With GGA-PBE, we obtain for hexagonal Cd$_2$Zn (space group P6$_3$/mmc, #194) (at 6 GPa) an electronic DOS in a window of about ±0.2 eV centered on the Fermi energy of 0.320 states/eV per atom.